First-principles data

| Compound | Case | Theory | Remark | Clamped static relative permittivity perpendicular to the c axis | Static k value along c at fixed strain |
|---|---|---|---|---|---|
| w-GaN:Fe with Fe at 16.7% of cation sites | zero external stress, random alloy modelled by one Ga40Fe8N48 SQS | r2SCAN+rVV10 | not checked against measurements; an electronic state is unsure | 10.50 | 11.70 |